Calculated properties

Formula; Space group; System; Method; Remark; Substitution energy [eV]
Ta2TiSiC4; P3m1; Bi substituting for Ta (site 1 of 2), 1 in 8; PET-OMAD-S (machine-learned potential); -; 4.52
HfCo₆Ge₄Si₂; P312, #149; Pb_Ge (site 1 of 3), 1 of 12 replaced; DFT (PBEsol); -; 3.00
Mg₂Au₉Zn; P4/mmm, #123; Hg_Au (site 1 of 4), 1 of 18 replaced; PET-OMAD-S (machine-learned potential); -; 0.41
1T-TiS2; P-3m1; Y substituting for Ti, 1 in 9; rVV10; -; -0.18
roquesite (copper indium disulfide); -; Ag_In, 1 of 8 replaced; r2SCAN meta-GGA; -; 1.77
YPt₆Ga; P4/mmm, #123; Sn_Ga, 1 of 4 replaced; DFT (PBEsol); -; 0.19
Ba₃Rh₄Sn₄; I4̄2m, #121; Ga_Sn, 1 of 12 replaced; vdW-DF3-opt2; doubtful: it includes the strain energy of another functional's geometry; 0.26
Pd₃In; Pm3̄m, #221; Ge_In, 1 of 8 replaced; DFT-LDA; doubtful: it includes the strain energy of another functional's geometry; 0.18